Simulation summary

La3ScS4 (Cmmm) (in the La3YS4 lattice) was studied in r2SCAN meta-GGA, where its nearest-neighbor distance averaged over all atoms equals 2.826 Å and its ⟨d⟩ from the Sc site to its 6 NNs equals 2.754 Å.

Ti2Mo2S5Te3 (P3m1) ([1-100] axis strained by +2.25%, remaining dimensions unchanged) was studied in r2SCAN+D3(BJ), where its nearest-neighbor distance averaged over all atoms equals 2.502 Å, its shortest Mo nearest-neighbour distance equals 2.433 Å and its largest Mo–ligand distance in the first coordination shell equals 2.727 Å.

Sr2CaGaN3 (P4/mmm) (under +5.4% shear between [110] and [001]) was studied in r2SCAN meta-GGA, where its nearest-neighbor distance averaged over all atoms equals 2.161 Å, its shortest Sr nearest-neighbour distance equals 2.394 Å and its largest Sr–ligand distance in the first coordination shell equals 2.693 Å.

Within r2SCAN meta-GGA, monoclinic HfO2 (P21/c) (+3% shear strain between [100] and [010]) is found to have a nearest-neighbor distance averaged over all atoms of 2.070 Å, a shortest O nearest-neighbour distance of 2.019 Å and a largest O–ligand distance in the first coordination shell of 2.280 Å.

Within r2SCAN meta-GGA, SnSi13 (R3m) (in the GeSi13 lattice) is found to have a nearest-neighbor distance averaged over all atoms of 2.338 Å and a ⟨d⟩ from the Sn site to its 4 NNs of 2.490 Å.

CaMgSi2Al (I-4m2) (on the lattice of CaMgGa2Al) was studied in r2SCAN meta-GGA, where its nearest-neighbor distance averaged over all atoms equals 2.723 Å and its ⟨d⟩ from the Si site to its 5 NNs equals 2.636 Å.

kotulskite (palladium monotelluride) (P63/mmc) ([1-100] axis strained by +2.4%, remaining dimensions unchanged) was studied in r2SCAN meta-GGA, where its nearest-neighbor distance averaged over all atoms equals 2.821 Å, its shortest Pd nearest-neighbour distance equals 2.821 Å and its largest Pd–ligand distance in the first coordination shell equals 2.868 Å.

Within DFT (PBEsol), Rb2Li2SSe (P4mm) (in the K2Li2SSe lattice) is found to have a nearest-neighbor distance averaged over all atoms of 2.757 Å and an average distance from the Rb site to its first coordination shell of 3.389 Å.

MoNi (Pmma) (in the MoRh lattice) was studied in r2SCAN meta-GGA, where its nearest-neighbor distance averaged over all atoms equals 2.684 Å and its ⟨d⟩ from the Ni site to its 12 NNs equals 2.733 Å.

Within r2SCAN meta-GGA, ZrAuAl2 (P4/mmm) (in the ZrAuGa2 lattice) is found to have a nearest-neighbor distance averaged over all atoms of 2.886 Å and a ⟨d⟩ from the Al site to its 12 NNs of 2.913 Å.

hexagonal diamond silicon (P63/mmc) (+1.5% (0001) biaxial strain, out-of-plane dimension fixed) was studied in r2SCAN meta-GGA, where its nearest-neighbor distance averaged over all atoms equals 2.378 Å, its shortest Si nearest-neighbour distance equals 2.378 Å and its largest Si–ligand distance in the first coordination shell equals 2.381 Å.

TaNbCu3Ru3 (P4mm) (in the TaNbCu3Al3 lattice) was studied in r2SCAN meta-GGA, where its nearest-neighbor distance averaged over all atoms equals 2.666 Å and its ⟨d⟩ from the Ru site to its 12 NNs equals 2.748 Å.

NiAs-type magnesium selenide (P63/mmc) (+3% (0001) biaxial strain, out-of-plane dimension fixed) was studied in r2SCAN meta-GGA, where its nearest-neighbor distance averaged over all atoms equals 2.789 Å, its shortest Mg nearest-neighbour distance equals 2.789 Å and its largest Mg–ligand distance in the first coordination shell equals 2.789 Å.

Within HSE06+D3, germanium tetrabromide (I-42m) (in the SiBr4 lattice) is found to have a nearest-neighbor distance averaged over all atoms of 2.276 Å and a ⟨d⟩ from the Ge site to its 4 NNs of 2.276 Å.

Within r2SCAN meta-GGA, Co2PtNi (I4/mmm) (-3% (100) biaxial strain, out-of-plane dimension fixed) is found to have a nearest-neighbor distance averaged over all atoms of 2.502 Å, a shortest Ni nearest-neighbour distance of 2.502 Å and a largest Ni–ligand distance in the first coordination shell of 2.556 Å.

Within r2SCAN meta-GGA, Ag4Zn2Si2Se3S5 (P1) ([100] axis strained by +4.5%, remaining dimensions unchanged) is found to have a nearest-neighbor distance averaged over all atoms of 2.318 Å, a shortest Ag nearest-neighbour distance of 2.567 Å and a largest Ag–ligand distance in the first coordination shell of 2.802 Å.

K2Te (Fm-3m) (+4.5% uniaxial strain along [001], other dimensions held) was studied in HSE06 hybrid DFT, where its nearest-neighbor distance averaged over all atoms equals 3.603 Å, its shortest K nearest-neighbour distance equals 3.603 Å and its largest K–ligand distance in the first coordination shell equals 3.603 Å.

MgYPdRh (F-43m) (on the lattice of MgYPdAg) was studied in r2SCAN meta-GGA, where its nearest-neighbor distance averaged over all atoms equals 2.963 Å and its ⟨d⟩ from the Rh site to its 8 NNs equals 2.963 Å.

MnNi5 (Cmmm) (+1.12% shear strain between [100] and [010]) was studied in r2SCAN meta-GGA, where its nearest-neighbor distance averaged over all atoms equals 2.460 Å, its shortest Mn nearest-neighbour distance equals 2.489 Å and its largest Mn–ligand distance in the first coordination shell equals 2.519 Å.

Within r2SCAN meta-GGA, InAl4P5 (R3m) (in the InGa4P5 lattice) is found to have a nearest-neighbor distance averaged over all atoms of 2.376 Å and a ⟨d⟩ from the Al site to its 4 NNs of 2.380 Å.

Sr4B2O6BrCl (P3m1) (in the Ba4B2O6BrCl lattice) was studied in r2SCAN meta-GGA, where its nearest-neighbor distance averaged over all atoms equals 2.001 Å and its average distance from the Sr site to its first coordination shell equals 2.721 Å.

CaPdCu4 (F-43m) (on the lattice of CaPdAg4) was studied in r2SCAN meta-GGA, where its nearest-neighbor distance averaged over all atoms equals 2.857 Å and its ⟨d⟩ from the Cu site to its 6 NNs equals 2.731 Å.

Within r2SCAN meta-GGA, Pt3Rh (Pm-3m) (in the Mn3Rh lattice) is found to have a nearest-neighbor distance averaged over all atoms of 2.521 Å and a ⟨d⟩ from the Pt site to its 12 NNs of 2.521 Å.

Cu2GaScTe4 (I-4) (on the lattice of Cu2GaAlTe4) was studied in DFT (PBEsol), where its nearest-neighbor distance averaged over all atoms equals 2.553 Å and its ⟨d⟩ from the Sc site to its 4 NNs equals 2.737 Å.